Computed values

* cubic Ti2Pt6B [Fm-3m, #225]: TM net spin moment 0.31 Bohr magnetons per atom
* rhombohedral Sc4Ir3 [R-3m, #166]: PBEsol bulk modulus B 139 GPa
* TaNbO4 [R3m]: HSE06+D3(BJ) mean density of states in a window of roughly ±0.2 eV centred on E_F 0.707 states/eV per atom
* monoclinic chromium selenide bromide [C2/m, #12], up-up-down spin configuration: rVV10 max. atomic spin moment m_s 2.738 μB, ΔE relative to the FM-initialised state 47.65 meV per Cr atom
* C10H24N2NiO6 [C2]: vdW-DF-cx max. atomic spin moment m_s 1.572 μB
* tetragonal Ba5Hf4O13 [I4/mmm, #139]: PBEsol average volume per atom 14.9 Å³/atom
* cubic lithium molybdate [Fd-3m, #227]: PET-OMAD-S (machine-learned potential) G_Hill 44.53 GPa, Hill Young's modulus E_H 112.7 GPa, elastic stiffness constant C11 119.5 GPa, elastic stiffness constant C12 60.18 GPa, elastic stiffness constant C44 58.50 GPa, polycrystalline Poisson's ratio ν (Hill average) 0.265
* GdCdAsO [P4/nmm], -1.6% biaxial strain in the (001) plane: HSE06 net spin moment 1.75 Bohr magnetons per atom
* orthorhombic Mg5Ir6Al [Immm, #71]: PET-OMat-S (machine-learned potential) average volume per atom 14.9 Å³/atom
* MgPt5P [P4/mmm]: SevenNet-l3i5 (machine-learned potential) average volume per atom 15.6 Å³/atom
* trigonal MgPb3Sn2Se6 [P3m1, #156], under uniaxial strain of +2% in the [11-20] direction: r2SCAN average volume per atom 27.5 Å³/atom
* orthorhombic ordered Sn0.5Ge1.5Pb3 [Imm2, #44]: r2SCAN ρ 7.467 g cm⁻³, average nearest-neighbour interatomic distance 2.787 Å, unit-cell edge length a 4.551 Å, lattice constant b 4.577 Å, c lattice constant 33.73 Å, average nearest-neighbor distance at the 4-coordinate Pb site 2.908 Å